Crystal, Space group, Theory, Result
Ba3CaCo2O8, P-3m1, r2SCAN+U, band-gap shift per unit pressure -10.7 meV/GPa; calculated band-gap deformation potential dE_g/d ln V 0.84 eV; calculated volume deformation potential of the minimum direct band gap 0.56 eV; logarithmic derivative of the magnetic moment with respect to volume 0.06; hydrostatic bulk modulus 79.0 GPa
monoclinic ordered Cs0.5Li0.5CdCl3, C2/c, r2SCAN+rVV10, average QTAIM atomic volume of Cs 38.4 Å3; average QTAIM atomic volume of Li 3.7 Å3; average QTAIM atomic volume of Cd 18.4 Å3; average QTAIM atomic volume of Cl 34.5 Å3
cubic SrNbO3, -, r2SCAN, Nb 4d PDOS per atom integrated over occupied states 3.0; mean energy of the filled niobium 4d states measured from the Fermi level -5.60 eV; O 2p PDOS per atom integrated over occupied states 5.0; mean energy of the filled oxygen 2p states measured from the Fermi level -6.17 eV
trigonal LaRhTe, P3m1, HSE06, calculated band-gap energy (incl. SOC) 0.00 eV
hexagonal ordered W0.25Mo0.75SeS, P-6m2, r2SCAN+rVV10, "bulk/shear modulus ratio 1.42; longitudinal speed of sound 4.01 km s⁻¹; transverse wave speed c_T 2.42 km s⁻¹; average speed of sound 2.67 km s⁻¹; Debye temp. 296 K; κ_ph,min 0.68 W/(m·K)"
Sc11Cu4In9, Cmmm, r2SCAN, V/N 20.5 Å³/atom
orthorhombic AgCuPdO4, Imma, r2SCAN, logarithmic derivative of the magnetic moment with respect to volume 1.68; hydrostatic bulk modulus 138 GPa
rhombohedral CaPd4InSn2, R-3m, r2SCAN, Pd 4d PDOS per atom integrated over occupied states 9.4; mean energy of the filled palladium 4d states measured from the Fermi level -3.27 eV; In 5s PDOS per atom integrated over occupied states 1.0; mean energy of the filled indium 5s states measured from the Fermi level -6.86 eV; In 5p PDOS per atom integrated over occupied states 2.0; mean energy of the filled indium 5p states measured from the Fermi level -4.19 eV
monoclinic Ba2ScWO6, C2/m, HSE06, calculated smallest direct gap 1.11 eV
C12H11N2O8V, P21/m, r2SCAN+rVV10, N 2p PDOS per atom integrated over occupied states 3.5; VBM-referenced center of mass of the occupied N 2p partial DOS -5.64 eV; H 1s PDOS per atom integrated over occupied states 0.6; VBM-referenced center of mass of the occupied H 1s partial DOS -6.25 eV; V 3d PDOS per atom integrated over occupied states 3.0; VBM-referenced center of mass of the occupied V 3d partial DOS -3.22 eV
monoclinic Hg3(SeO4)(TeO3)2, P21, r2SCAN+rVV10, Se 4p PDOS per atom integrated over occupied states 1.4; VBM-referenced center of mass of the occupied Se 4p partial DOS -5.78 eV; O 2p PDOS per atom integrated over occupied states 5.0; VBM-referenced center of mass of the occupied O 2p partial DOS -2.73 eV
monoclinic C3H6NO5PZn, P21/c, r2SCAN+rVV10, "electron DOS effective mass 2.7 m0; effective density of states for electrons at T = 300 K 1.1e+20 cm⁻³; CB1–CB2 separation 0.01 eV; m_h* 4.9 m0; m*_DOS,h 6.4 m0; N_V (300 K) 4e+20 cm⁻³"
Y6CS5, C2/m, r2SCAN, unscreened Drude plasma frequency ħω_p 4.46 eV; minimum unscreened plasma energy over polarizations 4.17 eV; ħω of the lowest plasmon 2.23 eV; optical transparency window width ΔE above the plasmon 0.00 eV; plasmonic figure of merit −ε′/ε″ at 633 nm 1.3; solar absorptance of an opaque sample 42 %
orthorhombic AlCm3S6, Cmc21, r2SCAN, energy above hull (E_hull) 0.0 meV atom⁻¹; E_coh 5.30 eV per atom; ρ_calc 6.63 g/cm^3; total magnetic moment 0.00 μB per formula unit; ΔE_f with SOC -2.014 eV per atom
monoclinic ZrO(SO4), C2/c, HSE06, calculated band gap E_g 5.85 eV
Y3Rh3Ga, Cmcm, r2SCAN, V/N 20.4 Å³/atom